r2SCAN+rVV10//PBE0-D3(BJ) predicts that the gas-phase reaction SiH3CH3 → SiHCH3 + H2 (remark: the same calculation in ωB97M-V missed its lab check on main-group barriers; the saddle lies below the separated products) has a ΔH‡ at 298 K for one step of 239.4 kJ/mol.
ωB97M-V//ωB97X-D3(BJ) gives the gas-phase formation of Al(SiCl₃)Cl₂ and HCl from AlCl₃ and SiHCl₃ by silylation (remark: not checked against measurements) an activation enthalpy at 298 K relative to the separated reactants on the singlet surface of 170.4 kJ/mol.
ωB97M-V gives the gas-phase reaction HfCpEt3 → HfCpHEt2 + C2H4 (remark: not checked against measurements; the saddle lies below the separated products) an enthalpy of activation, ΔH‡, at T = 298 K for one step of 109.6 kJ/mol, a ΔG‡ (298 K, 1 bar), one step of 122 kJ/mol, a ΔG‡ (500 K, 1 bar), one step of 128 kJ/mol, a ΔG‡ (700 K, 1 bar), one step of 133 kJ/mol and a ΔS‡ (298 K, 1 bar), one step of -42 J/(mol K).
PBE0-D3(BJ)//ωB97X-D3(BJ) gives the gas-phase oxidative addition MoCl4 + H2O → MoH(OH)Cl4 (remark: the same calculation in ωB97M-V missed its lab check on activation energies) an activation enthalpy at 298 K relative to the separated reactants on the singlet surface of 203.9 kJ/mol.
ωB97M(2)//PBE0-D3(BJ) predicts that the gas-phase reaction Al(NEtMe)3 + NH3 → Al(NH2)(NEtMe)2 + HNEtMe (remark: not checked against measurements; the saddle lies below the separated products; the reactants first form a complex; the barrier from the reactants' complex may be much higher) has a Δ‡H (one step, 298 K, from separated reactants) of -28.1 kJ/mol.
r2SCAN-D4//PBE0-D3(BJ) predicts that the gas-phase reaction GaF3 + H2S → GaF2(SH) + HF (remark: not checked against measurements; the saddle lies below the separated products; the reactants first form a complex; the barrier from the reactants' complex may be much higher) has a Δ‡H (one step, 298 K, from separated reactants) of -50.3 kJ/mol.
CCSD(T)//PBE0-D3(BJ) predicts that the gas-phase reaction BEtCl2 → BHCl2 + C2H4 (remark: the same calculation in ωB97M-V missed its lab check) has an enthalpy of activation, ΔH‡, at T = 298 K for one step of 186.0 kJ/mol.
PBE0-D3(BJ)//ωB97X-D3(BJ) predicts that the gas-phase reaction Hf(CH3O)(MeCp)2(CH3) + SiH3OH → Hf(OSiH3)(CH3O)(MeCp)(CH3) + MeCpH (second reactant: a molecular model of a lone silanol, in its smallest model; surface modeled: silica; MeCpH: 1-methylcyclopentadiene) (remark: not checked against measurements) has an activation enthalpy at 298 K relative to the separated reactants on the singlet surface of 43.1 kJ/mol.
ωB97M-V//PBE0-D3(BJ) predicts that the gas-phase reaction Te(OtBu)2 → Te(OH)(OtBu) + Me2C=CH2 (remark: not checked against measurements) has an enthalpy of activation, ΔH‡, at T = 298 K for one step of 224.9 kJ/mol, a ΔG‡ (298 K, 1 bar), one step of 219 kJ/mol, a ΔG‡ (500 K, 1 bar), one step of 215 kJ/mol and a ΔG‡ (700 K, 1 bar), one step of 212 kJ/mol.
CCSD(T)//PBE0-D3(BJ) predicts that the gas-phase reaction In(OMe)3 + NH3 → In(NH2)(OMe)2 + MeOH (remark: not checked against measurements; the saddle lies below the separated products; the reactants first form a complex; the barrier from the reactants' complex may be much higher) has a Δ‡H (one step, 298 K, from separated reactants) of -41.6 kJ/mol.
CCSD(T)//ωB97X-D3(BJ) gives the gas-phase oxidative addition IrH(CO)3 + H2O → IrH2(OH)(CO)3 (remark: the same calculation in ωB97M-V missed its lab check on activation energies; its basis overbinds saddles with such heavy atoms, so the barrier is probably too low) an activation enthalpy at 298 K relative to the separated reactants on the singlet surface of 134.6 kJ/mol.
ωB97M(2)//ωB97M-V gives the gas-phase reaction Nb(NtBu)(NEt2)3 + SiH4 → Nb(NtBu)H(NEt2)2 + SiH3(NEt2) (remark: not checked against measurements; the saddle lies below the separated products; a lower saddle may have been missed) a Δ‡H (one step, 298 K, from separated reactants) of 48.8 kJ/mol.
PW6B95-D3(BJ)//ωB97X-D3(BJ) predicts that the oxidative addition Co(CO)₂(NO)(g) + CH₃OH(g) → CoH(CH₃O)(CO)₂(NO)(g) (remark: the same calculation in ωB97M-V missed its lab check on activation energies; spin-contaminated) has an activation enthalpy at 298 K relative to the separated reactants on the singlet surface of 140.8 kJ/mol.
r2SCAN-D4//PBE0-D3(BJ) gives the gas-phase reaction SiH3(OMe) → SiH2 + MeOH (remark: not checked against measurements; the saddle lies below the separated products) an enthalpy of activation, ΔH‡, at T = 298 K for one step of 300.2 kJ/mol.
ωB97M-V//ωB97X-D3(BJ) gives the vapor-phase reaction of the trimethylenemethane complex Ru(TMM)(CO)₂ with CH₃OH yielding RuH(CH₃O)(TMM)(CO)₂ (tmm: trimethylenemethane) (remark: this method missed its lab check on activation energies) an activation enthalpy at 298 K relative to the separated reactants on the singlet surface of 94.0 kJ/mol.
ωB97M(2)//PBE0-D3(BJ) gives the gas-phase reaction Si(nPr)(OMe)3 + HF → Si(nPr)F(OMe)2 + MeOH (remark: not checked against measurements; the barrier from the reactants' complex may be much higher) a Δ‡H (one step, 298 K, from separated reactants) of 50.4 kJ/mol.